{"compound": "a-InGaZnO4 cooled at a rate of 270 × 10¹² K/s", "system": "Ga atom (bonded to 4 O; 3.80 Å from the defect) at interstitial H (charge -1; as a hydroxyl; nearest metals Zn at 2.6 Å, In at 2.6 Å, In at 2.7 Å, Ga at 3.0 Å and In at 3.4 Å)", "method": "r2SCAN meta-GGA", "remark": "not checked against measurements; a learned potential made the glass; metals trap two of the electrons, and in HSE06 such forms are almost never as stable as charge +1; without the cell's charged background, about 0.2 eV higher per unit of positive charge; with the core hole its sign may differ", "initial-state Ga 1s core-level shift (CLS) from the mean Ga binding energy in the defect-free film [eV]": -0.01, "initial-state Ga 1s core-level shift (CLS) from the same atom's binding energy in the pristine structure [eV]": 0.04}